DFT results

DFT-PBEsol gives a rutile cell of 8 TiO$_{2}$ formula units with 1 Ti replaced with Ca and 1 O atom removed (lowest-energy configuration found, relaxed to zero stress, space group Cm, parent rutile axes with a ≤ b) (remark: the same calculation in r2SCAN+rVV10 missed its lab check; undoped rutile TiO2 comes out much too soft) a soft-mode wavenumber along a of 250 cm⁻¹, an ω$_{soft}$ (E ∥ b) of 250 cm⁻¹, a soft-mode frequency along the c axis of 281 cm⁻¹, a ratio of the soft-mode dielectric strength to the ionic permittivity along a of 0.20, a proportion of the ionic dielectric response along b arising from the soft phonon of 0.20 and a ratio of the soft-mode dielectric strength to the ionic permittivity along c of 0.16.
DFT-PBEsol gives a (001) superlattice of anatase TiO2 and ZrO2 (1 and 1 cation planes in turn, stress-free, space group C2, the ideal anatase cell's axes a ≤ b) (remark: the same calculation in r2SCAN+rVV10 missed its lab check; the cell is polar, so this may be a frozen ferroelectric's response) a soft-mode wavenumber along a of 112 cm⁻¹, an ω$_{soft}$ (E ∥ b) of 112 cm⁻¹, a soft-mode frequency along the c axis of 112 cm⁻¹, a ratio of the soft-mode dielectric strength to the ionic permittivity along a of 0.46, a proportion of the ionic dielectric response along b arising from the soft phonon of 0.46 and a ratio of the soft-mode dielectric strength to the ionic permittivity along c of 0.42.
DFT-PBEsol gives perovskite SrTiO3 with 1 Hf for Ti in 4 formula units ((001) film clamped to the lattice of LaNiO3, space group P4, pseudocubic axes a ≤ b) (remark: the same calculation in r2SCAN+rVV10 missed its lab check; for one orientation of the dopants; the cell is polar, so this may be a frozen ferroelectric's response; r2SCAN+rVV10 missed a lab check of how strain shifts anatase's soft mode; omits the quantum motion that keeps real SrTiO3 non-polar) a soft-mode wavenumber along a of 138 cm⁻¹, an ω$_{soft}$ (E ∥ b) of 138 cm⁻¹, a soft-mode frequency along the c axis of 126 cm⁻¹, a ratio of the soft-mode dielectric strength to the ionic permittivity along a of 0.13, a proportion of the ionic dielectric response along b arising from the soft phonon of 0.13 and a ratio of the soft-mode dielectric strength to the ionic permittivity along c of 0.37.
DFT (LDA) predicts that perovskite BaTiO3 ((001) film at -1% biaxial strain, space group P4mm, pseudocubic axes a ≤ b) (remark: the same calculation in r2SCAN+rVV10 missed its lab check; functionals give different space groups; the cell is polar, so this may be a frozen ferroelectric's response; r2SCAN+rVV10 missed a lab check of how strain shifts anatase's soft mode) has a soft-mode wavenumber along a of 58 cm⁻¹, an ω$_{soft}$ (E ∥ b) of 54 cm⁻¹, a soft-mode frequency along the c axis of 176 cm⁻¹, a ratio of the soft-mode dielectric strength to the ionic permittivity along a of 1, a proportion of the ionic dielectric response along b arising from the soft phonon of 1 and a ratio of the soft-mode dielectric strength to the ionic permittivity along c of 0.28.